Simulation summary

r2SCAN gives hexagonal CdLaMg2P3 (space group P6_3/mmc, hexagonal) a volume of 24.0 Å³ per atom.

r2SCAN gives tetragonal ordered In0.5Al0.5P0.75As0.25 (space group P-4m2, tetragonal) (cell parameters taken from In2Ga2P3As) a mean distance to the nearest neighbour of 2.458 Å and a mean distance from the Al site to its 4 nearest neighbours of 2.401 Å.

r²SCAN+SOC gives trigonal PtZn2 (space group P-3m1, trigonal) a density of states within about 0.2 eV of the Fermi level of 0.368 states/eV per atom.

BEEF-vdW gives ZrTi2SSe5 (space group Cm) a calculated band gap of 0.00 eV.